First-principles data

DFT (r2SCAN) predicts that NaLiBe2P2 (space group No. 164) (on the lattice of NaLiBe2As2) (remark: without LO-TO splitting) has a top optical phonon of 573 cm⁻¹.
hybrid DFT (HSE06) gives Al3GaPAsSb2 (space group No. 38) a mean electron mass of 0.15 electron masses.
DFT (PBEsol) gives La3Pt6Cu2Au (space group C2/m) a density of 14.55 g/cm³, a mean distance to the nearest neighbour of 2.898 Å, a lattice constant a of 10.11 Å, a lattice constant b of 5.970 Å, a lattice constant c of 7.233 Å and a β of the conventional cell of 91.60 °.
r2SCAN-L predicts that In3GaP2As2 (space group Amm2) has a theoretical smallest direct gap of 0.248 eV.
HSE06+D3(BJ) gives NbBTe (space group No. 166) a theoretical band gap of 0.0 eV.
r2SCAN0 gives InGaS2 (space group No. 31) (-2.4% uniaxial strain along [010]) a theoretical smallest direct gap of 3.819 eV.
mTASK predicts that SnZrPb2O7 (space group No. 5) has a hole mass (harmonic mean over directions) of 2.203 m_e.
PET-OMAD-S (machine-learned potential) predicts that LaScGa2 (space group Fm-3m) has a volume of 22 Å³ per atom.